Calculated properties

According to r2SCAN ΔSCF on r2SCAN+rVV10 geometries, a surface Ti atom (bonded to 5 O, and to O of the adsorbate; 0.7 Å below the adsorbate-free surface's top heavy atom) beside intact adsorbed CF3COOH on clean anatase-TiO2(101) slab (0.86 nm⁻² coverage) (remark: its lab check passed, but had no case like this; less sure for a transition metal in a compound) has a core-level Ti 2p3/2 binding-energy shift (relative to the substrate's own line) of 0.12 eV, an initial-state part of the Ti 2p3/2 shift (relative to the substrate's own line) of -0.09 eV and a final-state (screening) part of the Ti 2p3/2 shift (relative to the substrate's own line) of 0.21 eV.
According to PBEsol (partly with r2SCAN force constants) + T-matrix and Boltzmann transport, B substituting for In in c-indium sesquioxide (C2 In site, +3 charge, spin-polarized with 1 unpaired electron(s), off-site B, phonon–carrier scattering neglected, defect density 1e20 cm⁻³) (remark: the same calculation in r2SCAN missed its lab check on dopants that give free carriers; the defect's scattering is probably a little low; leaves out scattering by the defect's spin or reorientation; rough, as an atom is too loosely held to be harmonic) has a mean phonon-defect scattering rate (0.5 THz) of 0.25 ns⁻¹, a mean phonon-defect scattering rate (1 THz) of 4.3 ns⁻¹, a mean phonon-defect scattering rate (1.5 THz) of 39 ns⁻¹, a mean phonon-defect scattering rate (2 THz) of 100 ns⁻¹, a mean phonon-defect scattering rate (3 THz) of 150 ns⁻¹ and a mean phonon-defect scattering rate (4 THz) of 140 ns⁻¹.
According to PBEsol ΔSCF on r2SCAN+rVV10 geometries, an N atom (in C10H24N3W; bonded to C and W) of the adsorbed product of the step W(NtBu)2(NMe2)2 → W(NtBu)2(NMe2)* + NMe2* on clean TiN(100) slab (0.86 nm⁻² coverage) (remark: its lab check passed, but had no case like this; the product may have lower forms) has a core-level N 1s binding energy (from the Fermi level, calibrated to one measured line) of 397.60 eV and a core-level N 1s binding-energy shift (relative to the substrate's own line) of 0.17 eV.
According to r2SCAN with half a core hole, an O atom (neighbours Ga at 1.80 Å (which has 4 O), Ga at 1.86 Å (4 O), In at 2.50 Å (6 O)) in a-InGaZnO (In:Ga:Zn = 1:4:1) (melt-quench model no. 1, without defects, 1 eV smearing, energy calibration from the experimental ZnO peak position) (remark: such values missed their lab check; a learned potential made the glass) has an onset of the O K-edge absorption (where the cross-section reaches 0.25 Mb) of 532.11 eV, a centroid of the O K-edge absorption (over 528 to 548 eV) of 538.67 eV, a peak energy of the O K-edge absorption (1st of 3 peaks) of 533.9 eV, a peak energy of the O K-edge absorption (2nd of 3 peaks) of 537.3 eV and a peak energy of the O K-edge absorption (3rd of 3 peaks) of 545.7 eV.
At the r2SCAN on HSE06 geometries level, the S-Fe pair (S_O–Fe_Ga) in β-gallia (C2/m) (charge 0, spin 5/2, on the O site with 3 Ga at a mean 1.91 Å and the Ga site with 6 O at a mean 2.00 Å, about C1 symmetry, nucleus: Ga with 4 O at 1.83 to 1.86 Å, 3.35 Å from the atom with the most spin) (remark: the isotropic part lacks core polarization; in a test radical the isotropic part was over 25% off the all-electron value) shows an isotropic ⁶⁹Ga hyperfine coupling a of 7.57 MHz and an axial ⁶⁹Ga hyperfine coupling b (A∥ = a + 2b) of 0.74 MHz.
According to PBEsol + a Boltzmann size-effect model, orthorhombic TaIr (Pmma) ((101) surface orientation, in-plane transport direction orthogonal to [010], no grain boundaries, purely diffuse surface scattering) (remark: not checked against measurements; its bulk resistivity comes from a calculation that missed its lab check; the lattice has imaginary phonons at 295 K in one or more functionals) has a thin-film resistivity at 295 K (5 nm thick) of 56.4 μΩ cm, a thin-film resistivity at 295 K (10 nm thick) of 49.6 μΩ cm and a thin-film resistivity at 295 K (20 nm thick) of 46.1 μΩ cm.
At the r2SCAN+rVV10 level, the ligand transfer F* + SiHCl(CH3)2 → Cl* + SiHF(CH3)2, which hands Cl to a top Si atom (originally bonded to 3 N and 1 F) on β-Si3N4(0001) with 6.0 F and 6.0 NH per nm² (1.50 nm² cell) shows a zero-point correction to the activation barrier (from the adsorbed state) of -0.01 eV, a zero-point correction to the transition-state energy (relative to the separated reactants) of 0.03 eV, a zero-point correction to the adsorption energy before reaction of 0.04 eV and a zero-point correction to the reaction energy (from the separated reactants to the separated products) of -0.01 eV.
According to GGA-PBEsol, Ca:Hf0.5Zr0.5O2 in the antipolar Pbca phase, 6.25 cation% Ca, with compensating V_O on 3.12% of O sites (film constrained in plane to the (001) net of the polar phase, biaxially strained by 0%, own lowest-energy orientation, alloy modeled by one Hf15Zr15Ca2O62 SQS) (remark: not checked against measurements) has a shortest edge of the pseudocubic cell of 5.039 Å, a middle edge of the pseudocubic cell of 5.087 Å and a longest edge of the pseudocubic cell of 5.249 Å.
According to RPBE, Cl diffusion along the Σ17 (410)[001] symmetric tilt grain boundary in fcc Cu (remark: the same calculation in r2SCAN missed its lab check) has a segregation energy from its most stable site in bulk Cu (negative if bound) of -1.39 eV.
At the optB88-vdW//rev-vdW-DF2 level, Al(CH3)2Cl adsorbed on the mixed aluminum/cobalt-terminated (110) face of CoAl already covered with 6.6 chlorine atoms per square nanometer (simulation cell of 0.91 nm² in the surface plane) (remark: the same calculation in rev-vdW-DF2 missed its lab check on clean surfaces; an adsorbed state may be short-lived; it may split as it lands; it binds differently on the clean surface) shows a change in adsorption energy from the clean surface (positive if weaker) of 1.22 eV.
At the r²SCAN level, an O atom (bonded to 3 In at 2.07 Å) in a-In-Zn-O (cation ratio In:Zn = 5:1) (melt-quench model no. 4, without defects) (remark: such values missed their lab check; a learned potential made the glass) shows a quadrupole coupling C_Q of ¹⁷O of 5.84 MHz and a field-gradient asymmetry η of 0.61.
According to r2SCAN+rVV10, a surface Zr atom (bonded to 6 O, and to F of the adsorbate; 1.2 Å below the adsorbate-free surface's top heavy atom) beside reacted CF2 (split into CHFO (with OH from the slab, on Zr) and F (on Zr)) on surface-hydroxylated m-ZrO2(-111) (4.5 OH_br/nm²) (0.75 nm⁻² coverage) (remark: other products may be lower) has a shortest bond length Zr-O of 2.12 Å, a longest bond length Zr-O of 2.30 Å and a bond length Zr-F (to the adsorbate) of 2.00 Å.